Computed values

Rb2KAg3Sb2 in R-3m, Sr substituting for K, 1 in 4 by GGA-PBEsol => calculated widest gap near the Fermi level 0.916 eV, calculated gap between filled and empty levels 0.000 eV